Simulation summary

PBE0-D3(BJ)/SMD//B3LYP-D4 run on the aqueous cleavage of the Si-Si bond of SiH(SiH3)2-SiH3 (a cluster model of silicon) by HF with acetic acid, 3 further explicit waters, etchant at 1 mol/L, its parts already together, associative path (remark: this method missed its lab check; the change with temperature is unreliable) finished: log10 of the Eyring rate per bond in s⁻¹ (80 °C, 1 mol/L of preassociated etchant) = -7.9
DLPNO-CCSD(T)/CBS//B3LYP-D4 plus ωB97M-V/SMD solvation run on aqueous Si–N hydrolysis of the Si(NH2)2F-NHSiH3 cluster model of SiN_x with water as the attacking species, 3 further explicit waters, in pure water, associative path (remark: this method missed its lab check) finished: Gibbs energy of the third intermediate relative to the separated reactants (adduct, 25 °C) = 33.3 kJ/mol, Gibbs energy of the fourth intermediate relative to the separated reactants (adduct, 25 °C) = 9.2 kJ/mol, Gibbs energy of the product complex relative to the separated reactants (25 °C) = -55.2 kJ/mol
ωB97M-V//ωB97X-D3(BJ) run on oxidative addition [Rh(Me-amd)(CO)2] + HCl → [RhH(Me-amd)Cl(CO)2] in the gas phase, Me-amd: N,N'-dimethylacetamidinate (remark: this method missed its lab check on transition metals' reaction enthalpies; a species has a lower, rearranged form; the path may end in a higher isomer of the product) finished: reaction enthalpy at 298 K = -23.9 kJ/mol, Gibbs energy of reaction at 100 °C and 1 bar = 36.8 kJ/mol, Gibbs energy of reaction at 200 °C and 1 bar = 53.0 kJ/mol, Gibbs energy of reaction at 300 °C and 1 bar = 69.2 kJ/mol, Gibbs energy of reaction at 400 °C and 1 bar = 85.2 kJ/mol
HSE06 run on wurtzite ZnO with Na on 4.17% of the cation sites and Ga on 4.17% of the cation sites, stress-free, one quasi-random Zn44Na2Ga2O48 cell (remark: not checked against measurements) finished: longitudinal sound speed along c at open circuit = 6.37 km/s
HSE06 ΔSCF on r2SCAN+rVV10 geometries run on pristine monoclinic ZrO2(-111), F atom (bonded to 2 Zr of the surface) of reacted ClF3 (split into ClF (on O and Zr) and 2 × F (on Zr)), coverage 0.75 per nm² (remark: its lab check passed, but had no case like this; other products may be lower) finished: core-level F 1s binding energy (from the vacuum level of the adsorbate-free surface, calibrated to one measured line) = 689.59 eV
harmonic transition-state theory on rev-vdW-DF2 run on the reaction CH3CH2CH2CH3* → CH3CH2CH2CH2* + H* on Co(0001) (remark: this method missed its lab check on barriers) finished: log10 of the forward rate constant in s⁻¹ (200 °C) = 4.3, log10 of the forward rate constant in s⁻¹ (300 °C) = 5.7, log10 of the forward rate constant in s⁻¹ (400 °C) = 6.6, log10 of the backward rate constant in s⁻¹ (300 °C, per site at unit coverages) = 5.6, log10 of the reaction probability per collision from the gas (300 °C) = -6.2
PBE0-D3(BJ)//ωB97X-D3(BJ) run on splitting of a free TeO2Br2 molecule into neutral TeOBr2 and O fragments (remark: not checked against measurements) finished: bond dissociation energy at 0 K = 1.95 eV
r2SCAN+rVV10 run on short-circuited Ru(0001)/ZrO2(111)/Ru(0001) capacitor with a polar Pca2_1 film, 6 cation planes thick, hcp Ru strained to fit the film, abrupt single-domain model, polarization counted from cubic fluorite, polarized from bottom to top, with one O vacancy in the outermost layer at the bottom interface, one per 46 Å², neutral cell, planes counted from the interface that the polarization points away from (remark: not checked against measurements) finished: defect-induced band shift relative to the Fermi level in cation plane 1 = -0.03 eV, defect-induced band shift relative to the Fermi level in cation plane 2 = -0.11 eV, defect-induced band shift relative to the Fermi level in cation plane 3 = -0.08 eV, defect-induced band shift relative to the Fermi level in cation plane 4 = -0.04 eV, defect-induced band shift relative to the Fermi level in cation plane 5 = -0.02 eV, defect-induced band shift relative to the Fermi level in cation plane 6 = 0.01 eV